AM05 gives CsKC8N6 in Cm an E_form of 0.20 eV atom⁻¹.
HSE predicts that ordered PtSe0.25S0.75 in I-42m has an E_form of -0.60 eV atom⁻¹.
GGA-PBEsol predicts that Ti3VC2As2 in P3m1 has a DOS within ~0.2 eV of EF of 0.508 states/eV per atom, a Hill shear modulus of 90.91 GPa, a Hill Young's modulus EH of 235.3 GPa, a stiffness matrix element C11 of 259.8 GPa, a stiffness matrix element C12 of 162.7 GPa and a stiffness matrix element C13 of 137.1 GPa.
r²SCAN predicts that MgYScNi2 in I-4m2 (on the lattice of MgYScPt2) has a DOS within ~0.2 eV of EF of 0.837 states/eV per atom.
GGA-PBEsol gives ScPd2Cu in I4/mmm a stiffness matrix element C13 of 133.4 GPa, a stiffness matrix element C33 of 196.2 GPa, a stiffness matrix element C44 of 78.20 GPa, a ħω_p (directional average) of 4.952 eV, an ωp (basal plane) of 4.368 eV and a directionally averaged resistivity–mean free path product of 13.73 10⁻¹⁶ Ω m².
r²SCAN gives Sn2O3 in R-3 a volume of 17.7 Å^3/atom.
GGA-PBEsol gives TiCo4Ge3 in I4/mmm a DOS within ~0.2 eV of EF of 0.908 states/eV per atom, a spin polarization near the Fermi level of -47.66 %, a Hill shear modulus of 30.59 GPa, a Hill Young's modulus EH of 86.89 GPa, a stiffness matrix element C11 of 265.6 GPa and a stiffness matrix element C12 of 118.2 GPa.
r²SCAN predicts that ordered KCl0.2I0.8 in Immm has a max. Γ phonon freq. (computed cell) of 145.5 1/cm.
SCAN+rVV10 gives Bi4S3O4 in Amm2 (remark: doubtful) a hole conductivity effective mass (directional harmonic mean) of 0.631 mₑ.
HSE predicts that Mn3Te4 in R-3m has a calculated energy band gap of 0.00 eV.
r²SCAN predicts that NaGa4 in I4/mmm has a DOS within ~0.2 eV of EF of 0.190 states/eV per atom, a ħω_p (directional average) of 5.563 eV, an ωp (basal plane) of 6.515 eV, a Drude plasma energy ħω_p along the c axis of 2.820 eV, a directionally averaged resistivity–mean free path product of 18.91 10⁻¹⁶ Ω m² and a resistivity–mean free path product in the basal plane of 13.94 10⁻¹⁶ Ω m².
LAK gives La3As2Te in Immm a DOS within ~0.2 eV of EF of 0.320 states/eV per atom.
GGA-PBEsol gives Mg3Zn2Se2Te3 in R3m (+1% equibiaxial strain in (10-10)) (remark: doubtful) a static k value of 9.6.
HISS+SOC predicts that Ca4GeS5 in I4 has a calculated minimum direct band gap of 3.696 eV and a hole conductivity effective mass (directional harmonic mean) of 0.746 mₑ.
PET-MAD-S 1.6 (machine-learned potential) gives B1 ZrN (-1.6% equibiaxial strain in (110)) an energy relative to the unstrained structure of 8.225 meV per atom and a mean biaxial stress (tension positive) of -6.956 GPa.
MACE-MPA-0 (machine-learned potential) gives MgCd4S2Te3 in R3m an E_form of -0.61 eV atom⁻¹.
PET-OMat-S (machine-learned potential) predicts that Zr2TiNbN4 in P3m1 has a lowest zone-centre optic mode frequency (negative when imaginary) of 93.67 1/cm.
GGA-PBEsol predicts that Fe5Ni in P4/mmm (ε_[001] = +3%, uniaxial) (remark: not the ground state) has a volume of 11.2 Å^3/atom.
GGA-PBEsol predicts that HfTiMoPt in P4mm has an E_form of -0.61 eV atom⁻¹.
HSE predicts that ordered Ba0.5Sr0.5Au2 in P6/mmm (remark: doubtful: it includes the strain energy of another functional's geometry) has an E_form of -0.70 eV atom⁻¹.
PBEsol+D3(BJ) predicts that In3Ga2P3Bi2 in R3m (lattice fixed to that of In3Ga2P3Sb2) has a DOS within ~0.2 eV of EF of 0.150 states/eV per atom.
PBEsol+DMFT predicts that BaMnSO in P2_1/m (+1% equibiaxial strain in (010)) has a calculated energy band gap of 3.02 eV.
PET-OMAD-S (machine-learned potential) gives ordered Ge0.25Si0.75 in P3m1 (+1.2% equibiaxial strain in (0001)) a volume of 21.0 Å^3/atom.
In experiments on unstrained NiRe2O8 (trigonal, P-3m1), a = 5.669, c = 6.144 Å. r²SCAN+rVV10 gives NiRe2O8 in P-3m1 (+2% equibiaxial strain in (0001)) a lattice parameter a of 5.756 angstrom, a c of 5.718 angstrom, a crystallographic density Dx of 5.660 g cm⁻³, an average nearest-neighbour interatomic distance of 1.750 angstrom, a shortest Ni nearest-neighbour distance of 2.009 angstrom and a d_max from Ni to its first coordination shell of 2.009 angstrom.
DFT-LDA predicts that Ba2TiGeO6 in Fm-3m has an E_form of -3.10 eV atom⁻¹.
HSE12s+SOC gives SrCu2Te2 in I4/mmm (+2.4% strain along the [100] axis, no transverse cell relaxation) a calculated minimum direct band gap of 1.284 eV, an energy relative to the unstrained structure of 4.085 meV per atom and a longitudinal stress in uniaxial tension (+) or compression (−) of 2.147 GPa.
GGA-PBEsol predicts that Hf2InN in R-3m has a DOS within ~0.2 eV of EF of 0.359 states/eV per atom, a mean Fermi velocity ⟨vF⟩ of 4.687 10⁵ m/s, a Hill shear modulus of 84.59 GPa, a Hill Young's modulus EH of 214.4 GPa, a stiffness matrix element C11 of 287.5 GPa and a stiffness matrix element C12 of 72.72 GPa.
HSE predicts that CaY2SnO6 in R3 (+1.5% equibiaxial strain in (10-10)) has a calculated energy band gap of 5.21 eV.
MACE-MPA-0 (machine-learned potential) gives MgHf3N4 in Pm-3m a lowest zone-centre optic mode frequency (negative when imaginary) of 102.7 1/cm.
r²SCAN predicts that HfTi2FeOs2Al6 in Imm2 has an E_form of -0.47 eV atom⁻¹.
GGA-PBEsol predicts that Al3PAsSb in Cm has a vL (polycrystal) of 5.720 km s⁻¹, an isotropic aggregate VS of 3.204 km s⁻¹ and an elastic Debye temperature θD of 368.3 K.
revTPSS gives Cu2In4SbPTe4 in C222 a calculated energy band gap of 0.00 eV.